We ran PET-OMAD-S (machine-learned potential) on LuGa₂AlO₆ (Cm) ((001)-plane biaxial strain: -3%) and found that its E(ε) − E(0) is 12.57 meV/atom and its ⟨σ_∥⟩ (tension positive) is -4.498 GPa.

We ran GFN1-xTB (tight binding) on ordered InP₀.₈As₀.₂ (Imm2) (uniaxial [010] strain of -3%) and found that its E(ε) − E(0) is 5.171 meV/atom and its uniaxial normal stress (compression negative) is -2.043 GPa.

When ZnPb₃O₄ (P4mm) (uniaxial [100] strain of -0.5%) is calculated with PET-OMAD-S+D3(BJ) (machine-learned potential), the E(ε) − E(0) is -0.041 meV/atom and the uniaxial normal stress (compression negative) is 0.046 GPa.

When Mg4SnSiO8 (F-43m) (+1.5% biaxial strain in the (001) plane) is calculated with MACE-MPA-0 (machine-learned potential), the E(ε) − E(0) is 3.464 meV/atom and the ⟨σ_∥⟩ (tension positive) is 3.336 GPa.

We ran PET-OMat-S (machine-learned potential) on RuPtGeSi (P2₁) ((010)-plane biaxial strain: +3%) and found that its E(ε) − E(0) is 14.39 meV/atom and its ⟨σ_∥⟩ (tension positive) is 4.823 GPa.

We ran PBE on ordered Nb₀.₅Ta₀.₅W (P2/m) ((001)-plane biaxial strain: -2.4%) (remark: doubtful) and found that its E(ε) − E(0) is 18.84 meV/atom.

We ran PBEsol on rock-salt BaSe ((001) biaxial strain, ε_∥ = +1.5%, ε_⊥ = 0) and found that its E(ε) − E(0) is 4.919 meV/atom and its ⟨σ_∥⟩ (tension positive) is 1.436 GPa.

We ran PET-OMat-S (machine-learned potential) on RhCo₂ (C2/m) (uniaxial [010] strain of -3%) and found that its E(ε) − E(0) is 7.378 meV/atom and its uniaxial normal stress (compression negative) is -6.981 GPa.

We ran WC on ordered Sc₀.₅Al₀.₅N (P4/mmm) ((001)-plane biaxial strain: -2%) and found that its E(ε) − E(0) is 12.64 meV/atom and its ⟨σ_∥⟩ (tension positive) is -10.41 GPa.

When PbSiF6 (R-3) (-1% biaxial strain in the (10-10) plane) is calculated with SevenNet-0 (machine-learned potential), the E(ε) − E(0) is 0.366 meV/atom and the ⟨σ_∥⟩ (tension positive) is -0.372 GPa.

We ran PET-MAD-S 1.6 (machine-learned potential) on In2AlGaO6 (R3) (-2% biaxial strain in the (0001) plane) and found that its E(ε) − E(0) is 12.52 meV/atom and its ⟨σ_∥⟩ (tension positive) is -9.706 GPa.

When a sheet of TiSSe (+2.4% biaxial strain in its plane) is calculated with GFN1-xTB (tight binding), the E(ε) − E(0) is 5.465 meV/atom and the average in-plane stress (tensile positive) is 1.091 N/m.

When 1T-HfS₂ (P3̄m1) (sheared by +3.38% between the [11̄00] and [112̄0] axes) is calculated with optB88-vdW, the E(ε) − E(0) is 4.672 meV/atom and the shearing stress is 1.983 GPa.

When ordered In₀.₈Ga₀.₂P₀.₆Sb₀.₄ (R3m) ((112̄0) biaxial strain, ε_∥ = -4.5%, ε_⊥ = 0) is calculated with SevenNet-0 (machine-learned potential), the E(ε) − E(0) is 40.74 meV/atom and the ⟨σ_∥⟩ (tension positive) is -5.389 GPa.

When wurtzite InAs (P63mc) (+1% uniaxial strain along [1-100]) is calculated with GFN1-xTB (tight binding), the E(ε) − E(0) is 0.388 meV/atom and the uniaxial normal stress (compression negative) is 0.451 GPa.

When Ruddlesden-Popper Sr₂SnO₄ (I4/mmm) ((110)-plane biaxial strain: -1.6%) is calculated with rigid-ion Morse (force field), the E(ε) − E(0) is 5.391 meV/atom and the ⟨σ_∥⟩ (tension positive) is -3.691 GPa.

We ran PBEsol on TaNb₂AsO₁₀ (Pm) (uniaxial [010] strain of -1%) and found that its E(ε) − E(0) is 0.974 meV/atom and its uniaxial normal stress (compression negative) is -2.155 GPa.

When FeCoNi₂ (Pmm2) ((100) biaxial strain, ε_∥ = +2.4%, ε_⊥ = 0) is calculated with MACE-MPA-0 (machine-learned potential), the E(ε) − E(0) is 15.73 meV/atom and the ⟨σ_∥⟩ (tension positive) is 8.865 GPa.

When Ba₂ZnBi₂ (Ibam) ((010)-plane biaxial strain: +1.5%) is calculated with PBEsol+D3(BJ), the E(ε) − E(0) is 4.425 meV/atom and the ⟨σ_∥⟩ (tension positive) is 1.287 GPa.

We ran LDA on Sr2ZnWO6 (P21/c) (+2% biaxial strain in the (001) plane, other dimensions held) (remark: doubtful) and found that its E(ε) − E(0) is 9.449 meV/atom.

When GeS₂-II ((110) biaxial strain, ε_∥ = -1.5%, ε_⊥ = 0) is calculated with PET-OMAD-S (machine-learned potential), the E(ε) − E(0) is 1.918 meV/atom and the ⟨σ_∥⟩ (tension positive) is -0.909 GPa.

We ran LDA on ordered CdS₀.₅Te₀.₅ (P4̄m2) ((110)-plane biaxial strain: +1.5%) and found that its E(ε) − E(0) is 1.560 meV/atom and its ⟨σ_∥⟩ (tension positive) is 0.593 GPa.

When La3ReO8 (Cmcm) (+1% uniaxial strain along [100]) is calculated with PBEsol, the E(ε) − E(0) is 0.517 meV/atom and the uniaxial normal stress (compression negative) is 1.284 GPa.

We ran PET-OMAD-S+D3(BJ) (machine-learned potential) on Sn2Pt2S7Se (P3m1) (-0.75% biaxial strain in the (0001) plane) (remark: doubtful: it relaxed to a cell whose proportions differ from the given one's by over 8%) and found that its E(ε) − E(0) is 0.984 meV/atom and its ⟨σ_∥⟩ (tension positive) is -1.129 GPa.

When Cs2SnGeBr6 (P4/mmm) (+1.5% shear strain between [100] and [001]) is calculated with PBEsol, the E(ε) − E(0) is 0.158 meV/atom and the shearing stress is 0.095 GPa.

When Y₂GeSiO₇ (Cm) ((010)-plane biaxial strain: -1.5%) is calculated with PBE, the E(ε) − E(0) is 4.196 meV/atom and the ⟨σ_∥⟩ (tension positive) is -3.047 GPa.

When TaNb₄VN₆ (P6̄) (uniaxial [11̄00] strain of +2%) is calculated with CHGNet 0.3.0 (machine-learned potential), the E(ε) − E(0) is 0.029 meV/atom and the uniaxial normal stress (compression negative) is 0.733 GPa.

We ran PET-OMAD-S+D3(BJ) (machine-learned potential) on elpasolite Cs₂AgSbCl₆ ((110)-plane biaxial strain: +2%) and found that its E(ε) − E(0) is 3.210 meV/atom and its ⟨σ_∥⟩ (tension positive) is 0.883 GPa.

We ran WC on L10 FePt (P4/mmm) ((001)-plane biaxial strain: +1.6%) (remark: doubtful) and found that its E(ε) − E(0) is 7.211 meV/atom.

When ordered W₀.₆Mo₀.₄C (Cm) ((100) biaxial strain, ε_∥ = +1.5%, ε_⊥ = 0) is calculated with SevenNet-0 (machine-learned potential), the E(ε) − E(0) is 12.18 meV/atom and the ⟨σ_∥⟩ (tension positive) is 11.90 GPa.

When Si2CGe (P-4m2) (+1% uniaxial strain along [110]) is calculated with r2SCAN, the E(ε) − E(0) is 0.895 meV/atom and the uniaxial normal stress (compression negative) is 1.995 GPa.

We ran PBEsol on GaVC₂ (Cm) ((001)-plane biaxial strain: +3%) and found that its E(ε) − E(0) is 17.14 meV/atom and its ⟨σ_∥⟩ (tension positive) is 7.639 GPa.